{"formula": "monoclinic gallium oxide", "case": "point defect Bi_Ga, q = 0, 6-fold coordinated Ga site, host Ga–O bond lengths 1.94–2.07 Å", "xc": "r2SCAN", "remark": "such values missed their lab check", "initial-state O 1s binding-energy shift from the perfect crystal (one atom 2.2 Å from the defect's centre, the lower in value of 2 sorts there) [eV]": -0.38, "initial-state O 1s binding-energy shift from the perfect crystal (mean over 2 atoms 2.2 Å from the defect's centre, the higher in value of 2 sorts there) [eV]": -0.19, "initial-state O 1s binding-energy shift from the perfect crystal (one atom 2.3 Å from the defect's centre) [eV]": -0.12, "initial-state O 1s binding-energy shift from the perfect crystal (mean over 2 atoms 2.4 Å from the defect's centre) [eV]": -0.08, "initial-state O 1s binding-energy shift from the perfect crystal (one atom 3.1 Å from the defect's centre) [eV]": 0.41, "initial-state O 1s binding-energy shift from the perfect crystal (mean over 2 atoms 3.5 Å from the defect's centre) [eV]": 0.12}
{"formula": "α-quartz SiO2", "sg": "P3221", "case": "C on Si's site next to F on O's site, charge +1", "xc": "r2SCAN", "remark": "such values missed their lab check", "initial-state O 1s binding-energy shift from the perfect crystal (one atom 3.2 Å from the defect's centre, the higher in value of 2 sorts there) [eV]": 1.05, "initial-state Si 2p binding-energy shift from the perfect crystal (one atom 3.2 Å from the defect's centre) [eV]": 1.50, "initial-state Si 2p binding-energy shift from the perfect crystal (one atom 3.3 Å from the defect's centre) [eV]": 1.54, "initial-state O 1s binding-energy shift from the perfect crystal (one atom 3.5 Å from the defect's centre) [eV]": 0.80, "initial-state O 1s binding-energy shift from the perfect crystal (one atom 3.6 Å from the defect's centre) [eV]": 1.11, "initial-state O 1s binding-energy shift from the perfect crystal (one atom 3.8 Å from the defect's centre) [eV]": 0.73}
{"formula": "HfZrO4", "sg": "Pc", "case": "N on O's site next to a vacancy of O, polar orthorhombic phase, Hf and Zr in alternate (001) planes, charge +3, on the O site with 2 Hf at 2.04 to 2.14 Å and 1 Zr at 2.17 Å and the O site with 2 Zr at 2.03 to 2.16 Å and 1 Hf at 2.13 Å", "xc": "r2SCAN", "remark": "such values missed their lab check", "initial-state O 1s binding-energy shift from the perfect crystal (one atom 3.3 Å from the defect's centre, the higher in value of 2 sorts there) [eV]": 0.69, "initial-state O 1s binding-energy shift from the perfect crystal (one atom 3.6 Å from the defect's centre) [eV]": 0.48, "initial-state O 1s binding-energy shift from the perfect crystal (one atom 4.1 Å from the defect's centre) [eV]": 0.64, "initial-state O 1s binding-energy shift from the perfect crystal (one atom 4.2 Å from the defect's centre) [eV]": 0.39, "initial-state O 1s binding-energy shift from the perfect crystal (one atom 4.3 Å from the defect's centre) [eV]": 0.60, "initial-state O 1s binding-energy shift from the perfect crystal (one atom 5.8 Å from the defect's centre) [eV]": 0.66}
{"formula": "baddeleyite-type hafnium oxide", "case": "N_O–Si_Hf pair, q = +3, 3-fold coordinated O site, host O–Hf bond lengths 2.04–2.14 Å", "xc": "r2SCAN", "remark": "such values missed their lab check", "initial-state O 1s binding-energy shift from the perfect crystal (one atom 1.9 Å from the defect's centre, the lower in value of 2 sorts there) [eV]": 2.28, "initial-state O 1s binding-energy shift from the perfect crystal (one atom 1.9 Å from the defect's centre, the higher in value of 2 sorts there) [eV]": 2.63, "initial-state O 1s binding-energy shift from the perfect crystal (one atom 2.2 Å from the defect's centre) [eV]": 0.93, "initial-state O 1s binding-energy shift from the perfect crystal (one atom 2.3 Å from the defect's centre) [eV]": 1.04, "initial-state O 1s binding-energy shift from the perfect crystal (mean over 2 atoms 2.7 Å from the defect's centre) [eV]": 1.07, "initial-state O 1s binding-energy shift from the perfect crystal (mean over 2 atoms 3.1 Å from the defect's centre) [eV]": 0.72}
{"formula": "cuprite cuprous oxide", "case": "H_i–H_i pair, charge state 0", "xc": "r2SCAN", "remark": "such values missed their lab check", "initial-state O 1s binding-energy shift from the perfect crystal (one atom 1.5 Å from the defect's centre) [eV]": -0.11, "initial-state O 1s binding-energy shift from the perfect crystal (one atom 3.5 Å from the defect's centre) [eV]": -0.15, "initial-state O 1s binding-energy shift from the perfect crystal (one atom 3.6 Å from the defect's centre, the lower in value of 2 sorts there) [eV]": -0.23, "initial-state O 1s binding-energy shift from the perfect crystal (one atom 3.6 Å from the defect's centre, the higher in value of 2 sorts there) [eV]": -0.03}
{"formula": "α-Al2O3", "sg": "R-3c", "case": "C on Al's site next to C on O's site, charge +3", "xc": "r2SCAN", "remark": "such values missed their lab check", "initial-state O 1s binding-energy shift from the perfect crystal (one atom 3.1 Å from the defect's centre) [eV]": 1.24, "initial-state O 1s binding-energy shift from the perfect crystal (one atom 3.5 Å from the defect's centre) [eV]": 1.40, "initial-state O 1s binding-energy shift from the perfect crystal (one atom 3.7 Å from the defect's centre) [eV]": 1.40}
{"formula": "monoclinic InGaZnO4 (IGZO)", "sg": "P2/m", "case": "N_O–Sn_Ga pair, Ga/Zn row ordering, q = 0, O site with 2 × Ga at 1.88–2.15 Å and 2 × Zn at 1.97 Å", "xc": "r2SCAN", "remark": "such values missed their lab check", "initial-state O 1s binding-energy shift from the perfect crystal (one atom 2.2 Å from the defect's centre) [eV]": -0.21, "initial-state O 1s binding-energy shift from the perfect crystal (mean over 2 atoms 2.3 Å from the defect's centre) [eV]": -0.01, "initial-state O 1s binding-energy shift from the perfect crystal (one atom 3.1 Å from the defect's centre) [eV]": 0.28, "initial-state O 1s binding-energy shift from the perfect crystal (mean over 2 atoms 3.4 Å from the defect's centre) [eV]": -0.01, "initial-state O 1s binding-energy shift from the perfect crystal (mean over 2 atoms 3.5 Å from the defect's centre) [eV]": -0.05, "initial-state O 1s binding-energy shift from the perfect crystal (one atom 3.9 Å from the defect's centre) [eV]": 0.03}
{"formula": "bixbyite In2O3", "sg": "Ia-3", "case": "C on O's site, charge +2", "xc": "r2SCAN", "remark": "such values missed their lab check", "initial-state O 1s binding-energy shift from the perfect crystal (one atom 3.2 Å from the defect's centre) [eV]": 0.87, "initial-state O 1s binding-energy shift from the perfect crystal (one atom 3.3 Å from the defect's centre) [eV]": 0.96, "initial-state O 1s binding-energy shift from the perfect crystal (one atom 3.7 Å from the defect's centre) [eV]": 0.73, "initial-state O 1s binding-energy shift from the perfect crystal (one atom 4.7 Å from the defect's centre) [eV]": 1.15}